Ag(111) surface carrying 1.2 adsorbed fluorine atoms per nm², with no termination before adsorption, periodic surface cell, 0.86 nm² in area
functional: r²SCAN+rVV10
remark: from a provisional projection
mean F-Ag ICOHP (added F bonded to 3 Ag, in an fcc hollow): -0.80 eV
mean F-Ag bond order ICOBI (added F bonded to 3 Ag, in an fcc hollow): 0.11